Computed values

When the reaction O-H* + SiMe3(NC4H8) → O-SiMe3* + pyrrolidine (first ligand exchange) on hydroxylated α-cristobalite SiO2(101) with 4.9 single silanols per nm² (1.63 nm² cell) is calculated with ωB97M-V//r2SCAN+rVV10 (remark: r2SCAN+rVV10 missed its lab check on barriers; a higher saddle may lie on the way; a lower path may exist; includes a rearrangement after desorption), the overall barrier (largest rise from any state to a later one, desorption included) is 0.41 eV.

When the etch step (*Si)SiH(OH)2 + H(g) → *Si• + SiH2(OH)2(g) (H• breaking the last Si-Si back bond) on Si(111), with one H on each top Si atom (1.15 nm² cell) is calculated with rev-vdW-DF2//r2SCAN+rVV10 (remark: r2SCAN+rVV10 missed its lab check on barriers; no saddle was found; semilocal DFT tends to lower or remove radicals' barriers), the overall barrier (largest rise from any state to a later one, desorption included) is 0.29 eV.

When the etch step *MoCl + *Cl → MoCl2(g) (the Mo is an adatom, and takes Cl from the terrace) on Mo(110) at a terrace loading of 3.6 Cl/nm² (1.12 nm² cell) is calculated with rev-vdW-DF2//r2SCAN+rVV10 (remark: not checked against measurements; a lower path may exist; the open-shell product is less sure), the overall barrier (largest rise from any state to a later one, desorption included) is 5.92 eV.